[PW6B95-D3(BJ)//ωB97X-D3(BJ)] product complex of the gas-phase protolysis Pt(MeCp)(CH3)3 + PH3 → Pt(CH3)3(PH2) + MeCpH, singlet; MeCpH: 1-methylcyclopentadiene (remark: not checked against measurements): enthalpy minus the summed enthalpies of the isolated reactants, all at 298 K = 46.1 kJ/mol
[PW6B95-D3(BJ)//ωB97X-D3(BJ)] product complex (PC) for the ligand exchange SiH2(OCH3)2(g) + AlH3(g) → SiH3OCH3(g) + AlH2(CH3O)(g), multiplicity = 1 (remark: not checked against measurements): enthalpy minus the summed enthalpies of the isolated reactants, all at 298 K = -132.1 kJ/mol
[PBE0-D3(BJ)//ωB97X-D3(BJ)] initial complex formed between TaCl2F3 and HCl in the gas phase before protolytic cleavage to TaCl3F2 and HF, multiplicity = 1 (remark: not checked against measurements): enthalpy minus the summed enthalpies of the isolated reactants, all at 298 K = -18.5 kJ/mol
[PW6B95-D3(BJ)//ωB97X-D3(BJ)] pre-reaction complex of the gas-phase ligand exchange ReF6 + AlCl3 → ReClF5 + AlCl2F, spin doublet (remark: not checked against measurements; strong spin-orbit coupling is left out): enthalpy minus the summed enthalpies of the isolated reactants, all at 298 K = -44.1 kJ/mol